First-principles data

Q: What does MACE-MPA-0 (machine-learned potential) give for Pb2SnHfO6 (R3m)?
A: The V/N is 14.5 A^3/atom.